{"formula": "WRuNi2(100) slab", "sg": "No. 119", "case": "film thickness 7.4 Å", "xc": "GAM", "remark": "doubtful: it includes the strain energy of another functional's geometry", "surface energy [J/m²]": 3.05}